1. clean Si(001)-2×1, band of the Si-H stretch of SiH3 bonded to C (the lower in wavenumber of 2 such; 2 modes per cell) at the reacting site after the step SiH4(g) → SiH3* + H* (at the two atoms of one dimer (bare Si and bare C)), 2.4 nm² cell: GGA-PBEsol (remark: not checked against measurements; another conformer than in r2SCAN+rVV10; the product may have lower forms) IR band intensity per simulation cell (electric field along the surface normal) 1.2 km/mol
2. hydroxylated α-Al₂O₃(0001) (15.3 bridging OH/nm²), band of the Al-O stretch of OH bonded to two Al and Hf (the higher in wavenumber of 2 such; one mode per cell) at the reacting site after the step O-H* + O-HfCl3* → (O)2HfCl2* + HCl (earlier: HfCl4 binds at O-H and loses Cl as HCl), 1.4 nm² cell: GGA-PBEsol (remark: not checked against measurements; the product may have lower forms; less sure, as it couples to atoms that were held; rough, from few k-points) infrared band strength per cell, summed over the two in-plane axes 82 km/mol
3. amorphous InGaZnO₄ with 6.9 OH/nm², band of the antisymmetric C-H stretch of CH3 bonded to C (6 modes per cell) at the reacting site after the step O-H* + Si(OEt)4 → O-Si(OEt)3* + EtOH, 1.2 nm² cell: GGA-PBEsol (remark: not checked against measurements; one small patch, and a learned potential made the glass; the product may have lower forms; rough, from few k-points) infrared band strength per cell, summed over the two in-plane axes 71 km/mol
4. β-Si₃N₄(0001) covered with NH₂ (6.0 nm⁻²) and NH (6.0 nm⁻²), band of the N-C stretch of CH2 bonded to C and N (mixed with the C-C stretch of CH3 bonded to C; rock of CH3 bonded to C; the lower in wavenumber of 2 such; one mode per cell) at the reacting site after the step N-H* + Hf(NEtMe)4 → N-Hf(NEtMe)3* + HNEtMe, 1.5 nm² cell: GGA-PBEsol (remark: not checked against measurements; the product may have lower forms) IR band intensity per simulation cell (electric field along the surface normal) 1.4 km/mol
5. α-cristobalite SiO2(101) with 4.9 single silanols per nm², band of the rock of CH3 bonded to Si (the 3rd highest in wavenumber of 3 such; one mode per cell) at the reacting site before the step O-SiMe3* + Al2Me6 → O-Al2Me5* + SiMe4 (earlier: SiMe3(NMe2) binds at O-H and loses NMe2 as HNMe2), 1.6 nm² cell: GGA-PBEsol (remark: not checked against measurements; rough, from few k-points) infrared band strength per cell, summed over the two in-plane axes 860 km/mol
6. pristine Mo(110), band of the antisymmetric deformation of CH3 bonded to three Mo (the higher in wavenumber of 2 such; one mode per cell) at the reacting site after the step InMe3 → InMe2* + Me*, 1.1 nm² cell: r2SCAN+rVV10 (remark: not checked against measurements; the product may have lower forms) IR band intensity per simulation cell (electric field along the surface normal) 0.3 km/mol
7. pristine Ru(0001), band of the up-and-down vibration of H bonded to three Ru (one mode per cell) at the reacting site before the step F* + H* → HF (earlier: HF dissociates at a bond to H), 1.0 nm² cell: rev-vdW-DF2 (remark: not checked against measurements) IR band intensity per simulation cell (electric field along the surface normal) 0.2 km/mol
8. bare W(110), band of the bend of CH bonded to two C and W (mixed with the bend of CH bonded to two C and three W; C-C stretch of CH bonded to two C and W; the higher in wavenumber of 2 such; one mode per cell) at the reacting site after the step RuCp2 → Ru(C5H5)* + C5H5*, 1.1 nm² cell: r2SCAN+rVV10 (remark: not checked against measurements; the product may have lower forms) IR band intensity per simulation cell (electric field along the surface normal) 0.2 km/mol